Q: What does PBEsol on r²SCAN geometries give for an interstitial indium impurity in amorphous hydrogenated silicon-rich nitride (SiN:H, 13% H) (+3 charge state, Fermi level at the middle of the gap, averaged over supercells using the most stable site in each) (remark: not checked against measurements; the glass is a bond-switching model)?
A: The solution energy (against bulk In) is 4.35 eV and the solution energy (against a free In atom) is 1.63 eV.

Q: What does r2SCAN meta-GGA give for Ru at the Al position (Ru_Al) in tetragonal copper dialuminide (I4/mcm) (rich limits from the elemental reference phases or the onset of spontaneous vacancy formation, neglecting secondary compound phases) (remark: not checked against measurements)?
A: The solution energy (Cu-rich, Ru from bulk Ru) is -0.27 eV and the solution energy (Al-rich, Ru from bulk Ru) is -0.03 eV.